DFT results

MoOCl4(ads) → MoCl4(ads) + O(ads) on tetragonal MoSi2(112) (Si termination, Si precoverage 16.9 nm⁻²), supercell area of 1.24 nm² by harmonic transition-state theory on r²SCAN+rVV10//rev-vdW-DF2 (remark: the same calculation in rev-vdW-DF2 missed its lab check on clean surfaces' barriers; the surface itself rearranges; the layer rearranges into a lower form than its reference; the layer has a lower arrangement that the search missed; counts from the reactant's rearranged layer; only an estimate, as no saddle converged) → 200 °C forward rate constant, log10(k/s⁻¹) 10.8, 300 °C forward rate constant, log10(k/s⁻¹) 11.1, 400 °C forward rate constant, log10(k/s⁻¹) 11.3, log10 of the site-normalized backward rate constant in s⁻¹ at unit coverages, 300 °C -1.7
reaction Ir(EtCp)(cod)* → Ir(cyclo[CCH2CH2CHCHCH2CH2CH])(EtCp)* + H* on Ir(211) precovered with 1.1 (EtCp) per nm², 1.82 nm² cell, cod: 1,5-cyclooctadiene by harmonic transition-state theory on r²SCAN+rVV10//rev-vdW-DF2 (remark: the same calculation in rev-vdW-DF2 missed its lab check on clean surfaces' barriers; the layer rearranges into a higher form than its reference, and a lower one may exist; an adsorbate's ring lies on the surface, and has nearly left its metal; the barrier may be far too high, as the path may not begin at the reactant's lowest pose; the search may have missed a lower arrangement of the layer; may be too fast, as any rise to the separated fragments isn't counted) → 200 °C forward rate constant, log10(k/s⁻¹) 5.6, 300 °C forward rate constant, log10(k/s⁻¹) 6.9, 400 °C forward rate constant, log10(k/s⁻¹) 7.8
RhH(CO)* dissociation to Rh(CO)* + H* at the (111) surface of rhodium by harmonic transition-state theory on r²SCAN+rVV10//rev-vdW-DF2 (remark: the same calculation in rev-vdW-DF2 missed its lab check on barriers; a ligand is bound by another atom than usual; the slab's lower magnetic state isn't used) → 200 °C forward rate constant, log10(k/s⁻¹) 10.4, 300 °C forward rate constant, log10(k/s⁻¹) 11.0, 400 °C forward rate constant, log10(k/s⁻¹) 11.4
the reaction Si3H8* → SiH3SiH2* + SiH3* on Ru/Si-terminated CsCl-type RuSi(110) precovered with 2.1 tmm per nm², 0.97 nm² cell, tmm: trimethylenemethane by harmonic transition-state theory on rev-vdW-DF2 (remark: this method missed its lab check on clean surfaces' barriers; an adsorbate has partly split; it may split as it lands; the barrier may be far too high, as the path may not begin at the reactant's lowest pose; the layer rearranges into a higher form than its reference, and a lower one may exist) → 200 °C forward rate constant, log10(k/s⁻¹) -7.1, 300 °C forward rate constant, log10(k/s⁻¹) -3.4, 400 °C forward rate constant, log10(k/s⁻¹) -0.8
bond scission in adsorbed CH3CH2CHC yielding CH3CHCHC* + H* on the Si/Ti-terminated (131) plane of the C54 polymorph of TiSi2 (Miller indices for a < b < c) by harmonic transition-state theory on optB88-vdW//rev-vdW-DF2 (remark: the same calculation in rev-vdW-DF2 missed its lab check on barriers) → 200 °C forward rate constant, log10(k/s⁻¹) 10.2, 300 °C forward rate constant, log10(k/s⁻¹) 10.7, 400 °C forward rate constant, log10(k/s⁻¹) 11.1, log10 of the site-normalized backward rate constant in s⁻¹ at unit coverages, 300 °C 10.2
reaction Al(Me-amd)* → Al* + Me-amd* on Al/Cu-terminated η2-CuAl(001) (axes b < c < a), Me-amd: N,N'-dimethylacetamidinate by harmonic transition-state theory on RPBE//rev-vdW-DF2 (remark: the barrier may be far too high, as the path may not begin at the reactant's lowest pose; DFT didn't follow the whole path) → 200 °C forward rate constant, log10(k/s⁻¹) 10.6, 300 °C forward rate constant, log10(k/s⁻¹) 11.2, 400 °C forward rate constant, log10(k/s⁻¹) 11.6, log10 of the site-normalized backward rate constant in s⁻¹ at unit coverages, 300 °C 2.9
the reaction NH3* + F* → NH2* + HF* on Ni/Si-terminated NiSi(010) (axes b < a < c) by harmonic transition-state theory on optB88-vdW//rev-vdW-DF2 (remark: the same calculation in rev-vdW-DF2 missed its lab check on barriers) → common logarithm of the rate constant of the forward reaction in s⁻¹ per site, at 200 °C and unit coverages -1.6, common logarithm of the rate constant of the forward reaction in s⁻¹ per site, at 300 °C and unit coverages 1.4, common logarithm of the rate constant of the forward reaction in s⁻¹ per site, at 400 °C and unit coverages 3.4, log10 of the site-normalized backward rate constant in s⁻¹ at unit coverages, 300 °C 12.7
splitting of CH3C(CH2)N* into CH3CN* and CH2* on the silicon-terminated (111) face of CoSi2 already carrying 5.4 adsorbed nitrogen atoms per square nanometer, supercell area of 1.12 nm² by harmonic transition-state theory on RPBE//rev-vdW-DF2 (remark: the surface itself rearranges; the layer has a lower arrangement that the search missed; the barrier may be too high, as the path starts above the reactants' lowest state; may include a further rebuilding of the surface; the layer is metastable) → 200 °C forward rate constant, log10(k/s⁻¹) -12.1, 300 °C forward rate constant, log10(k/s⁻¹) -7.7, 400 °C forward rate constant, log10(k/s⁻¹) -4.6
surface step Al(CH3)3* → Al(CH3)2* + CH3* on aluminum/copper-terminated θ-CuAl2(101) by harmonic transition-state theory on optB88-vdW//rev-vdW-DF2 (remark: the same calculation in rev-vdW-DF2 missed its lab check on barriers; it probably has a faster way to split) → 200 °C forward rate constant, log10(k/s⁻¹) 12.7, 300 °C forward rate constant, log10(k/s⁻¹) 12.7, 400 °C forward rate constant, log10(k/s⁻¹) 12.7, log10 of the site-normalized backward rate constant in s⁻¹ at unit coverages, 300 °C 8.4, base-10 logarithm of the reactive sticking coefficient at 300 °C 0.0
decomposition of adsorbed Ru(CO)5 to adsorbed Ru(CO)4 and adsorbed CO on Ru(0001) with 5.0 preadsorbed O atoms per nm², supercell area of 1.59 nm² by harmonic transition-state theory on RPBE//rev-vdW-DF2 (remark: a ligand is bound by another atom than usual; an adsorbed state may be short-lived; may be too fast, as any rise to the separated fragments isn't counted) → 200 °C forward rate constant, log10(k/s⁻¹) 13.0, 300 °C forward rate constant, log10(k/s⁻¹) 13.0, 400 °C forward rate constant, log10(k/s⁻¹) 13.0
reaction Mo(CH2CHCH2)Cp(CO)2* → Mo(CH2CHCH2)Cp(CO)* + CO* on Mo(321) precovered with 1.8 CH2CHCH2 per nm², supercell area of 1.67 nm² by harmonic transition-state theory on r²SCAN+rVV10//rev-vdW-DF2 (remark: the same calculation in rev-vdW-DF2 missed its lab check on clean surfaces' barriers; the layer rearranges into a higher form than its reference, and a lower one may exist; an adsorbate's ring lies on the surface, and has nearly left its metal; the search may have missed a lower arrangement of the layer; may be too fast, as any rise to the separated fragments isn't counted) → 200 °C forward rate constant, log10(k/s⁻¹) 8.7, 300 °C forward rate constant, log10(k/s⁻¹) 9.5, 400 °C forward rate constant, log10(k/s⁻¹) 10.1
dissociation of adsorbed SiH2I2 into adsorbed SiHI2 and H on the Br-covered, Si-terminated TaSi2(10-12) surface (7.9 Br nm⁻²), supercell area of 1.53 nm² by harmonic transition-state theory on optB88-vdW//rev-vdW-DF2 (remark: the same calculation in rev-vdW-DF2 missed its lab check on clean surfaces' barriers; the surface itself rearranges; an adsorbed state may be short-lived; it may split as it lands; the layer has a lower arrangement that the search missed; the layer rearranges into a higher form than its reference, and a lower one may exist; may include a further rebuilding of the surface; the barrier may be far too high, as the top wasn't joined to the reactant; no saddle, as the path falls straight to the products) → 200 °C forward rate constant, log10(k/s⁻¹) -12.3, 300 °C forward rate constant, log10(k/s⁻¹) -8.0, 400 °C forward rate constant, log10(k/s⁻¹) -5.0
elementary step Al(CH3)3* → Al(CH3)2* + CH3* on NiAl(110) (Al/Ni termination) precovered with 2.1 PF3 per nm², supercell area of 0.94 nm² by harmonic transition-state theory on rev-vdW-DF2 (remark: this method missed its lab check on clean surfaces' barriers; may be too fast, as any rise to the separated fragments isn't counted) → 200 °C forward rate constant, log10(k/s⁻¹) 11.0, 300 °C forward rate constant, log10(k/s⁻¹) 11.3, 400 °C forward rate constant, log10(k/s⁻¹) 11.4, log10(reaction probability per collision from the gas) at 300 °C, site blocking by the layer ignored -0.3
reaction Ta(CH3)3Cl2* → Ta(CH3)2Cl2* + CH3* on Al-terminated Al3Ta(110) precovered with 3.6 CH3CH(CH2)CH3 per nm², supercell area of 1.4 nm² by harmonic transition-state theory on RPBE//rev-vdW-DF2 (remark: may be too fast, as any rise to the separated fragments isn't counted; DFT didn't follow the whole path; the reactant is unbound in this method, so this means little) → 200 °C forward rate constant, log10(k/s⁻¹) -7.3, 300 °C forward rate constant, log10(k/s⁻¹) -4.0, 400 °C forward rate constant, log10(k/s⁻¹) -1.6
the reaction AlH(CH3)2* → Al(CH3)2* + H* on Al-terminated RuAl(100) precovered with 3.1 (Cp) per nm², 1.61 nm² cell by harmonic transition-state theory on optB88-vdW//rev-vdW-DF2 (remark: the same calculation in rev-vdW-DF2 missed its lab check on clean surfaces' barriers; an adsorbed state may be short-lived) → 200 °C forward rate constant, log10(k/s⁻¹) 1.1, 300 °C forward rate constant, log10(k/s⁻¹) 3.0, 400 °C forward rate constant, log10(k/s⁻¹) 4.3, log10 of the site-normalized backward rate constant in s⁻¹ at unit coverages, 300 °C 2.6
the reaction Mo(NH3)(CO)5* → Mo(NH2)(CO)5* + H* on Mo/N-terminated β-Mo2N(001) by harmonic transition-state theory on r²SCAN+rVV10//rev-vdW-DF2 (remark: the same calculation in rev-vdW-DF2 missed its lab check on barriers; only an estimate, as no saddle converged) → 200 °C forward rate constant, log10(k/s⁻¹) -11.1, 300 °C forward rate constant, log10(k/s⁻¹) -6.8, 400 °C forward rate constant, log10(k/s⁻¹) -3.9, log10 of the site-normalized backward rate constant in s⁻¹ at unit coverages, 300 °C -6.0
reaction Ni(CH3N(CH2)CH2CH(CH3)O)(dmap)* → Ni(dmap)* + CH3N(CH2)CH2CH(CH3)O* on Ni(111), dmap: 1-dimethylamino-2-propoxide by harmonic transition-state theory on r²SCAN+rVV10//rev-vdW-DF2 (remark: the same calculation in rev-vdW-DF2 missed its lab check on barriers; its magnetic state may differ from rev-vdW-DF2's; the barrier may be too low, as DFT didn't follow the whole path) → 200 °C forward rate constant, log10(k/s⁻¹) 5.9, 300 °C forward rate constant, log10(k/s⁻¹) 7.1, 400 °C forward rate constant, log10(k/s⁻¹) 8.0
reaction TiCl4* + SiI3* → TiCl3* + SiClI3* on Si-terminated TiSi(210) (axes b < c < a) by harmonic transition-state theory on RPBE//rev-vdW-DF2 (remark: an adsorbate has partly split; close to its periodic image, so may depend on the cell's size; only an estimate, as no saddle converged) → common logarithm of the rate constant of the forward reaction in s⁻¹ per site, at 300 °C and unit coverages -0.9
reaction Zr(CH3CH(CH2)CH3)Cl3* + H* → ZrCl3* + CH3CH(CH3)CH3* on Al-terminated D023-ZrAl3(110) by harmonic transition-state theory on RPBE//rev-vdW-DF2 → common logarithm of the rate constant of the forward reaction in s⁻¹ per site, at 200 °C and unit coverages 7.5, common logarithm of the rate constant of the forward reaction in s⁻¹ per site, at 300 °C and unit coverages 8.6, common logarithm of the rate constant of the forward reaction in s⁻¹ per site, at 400 °C and unit coverages 9.4, log10 of the site-normalized backward rate constant in s⁻¹ at unit coverages, 300 °C 4.5